DFT results

Crystal	Space group	Case	lab value	Method	Remark	Result
CdHg4Se5	I-4m2	(100) surface, 4.4 Å film	-	AM05	doubtful: it includes the strain energy of another functional's geometry	surface energy 0.2 J/m2
calcium gold arsenide (CaAuAs)	No. 194	La substitutional on Ca (La(Ca)), 12.5% La doping	-	r²SCAN	-	lattice constant a 4.427 Å; lattice constant c 8.011 Å; mean distance from the doped site to its 12 nearest neighbours 3.258 Å; change in volume per atom 1.011 %
In3Sb3Se2STe6	-	2D sheet	-	BLYP	doubtful	ionization energy 5.6 eV
cesium rubidium tantalum oxide (Cs2RbTaO8)	No. 121	As substitutional on O (As(O)) (7-fold site), site fraction 1/16	-	DFT-LDA	doubtful	largest spin moment on one atom 0.128 μB
Zr2GeSiO8	No. 82	Ta substitutional on Zr (Ta(Zr)) (site 2 of 2), site fraction 1/4	-	GGA-PBE	-	lattice constant a 4.850 Å; lattice constant c 10.50 Å; mean distance from the doped site to its 8 nearest neighbours 2.180 Å; change in volume per atom -1.187 %
ruthenium palladium nickel germanide (RuPd2NiGe2)	No. 129	(100)-oriented surface, 7.3 Å thick	-	DFT-LDA	-	density of states within about 0.2 eV of the Fermi level 0.721 states/eV per atom
hafnium tantalum carbide (Hf2TaC3)	No. 164	-	-	GGA-PBEsol	without LO-TO splitting	top optical phonon 663 cm-1
Al2GaP2As	Imm2	(010) surface, 5.9 Å film	-	GGA-PBE	-	electron affinity 5.0 eV
sphalerite-type CdSe(110) surface	-	11.0 Å thick	CdSe (P63mc): electron affinity 4.95 eV (approximate value)	PBE+D3(BJ)	-	electron affinity 4.5 eV
HfS2	P63/mmc	sheet, 2 layers	-	PBE+D3(BJ)	-	cleavage energy 0.4 J/m2
beta-Ge3N4(0001) surface	No. 176	6.2 Å thick	-	GGA-PBE	-	theoretical smallest direct gap 1.233 eV
tin germanide (Sn2Ge3)	No. 12	(100)-oriented surface, hydrogen-terminated film, 12.5 Å thick	-	GGA-PBE	-	distance between the film's outermost nuclei other than H 11.38 Å; shortest distance between two atoms other than H 2.474 Å